First-principles data

Crystal  Space group  System  Theory  Defect formation energy (no ionic relaxation) [eV]  Change in net magnetic moment [Bohr magnetons]
CaB6O10  P2_1/c  V_Ca[0], in the calcium-rich limit  r2SCAN  12.50  2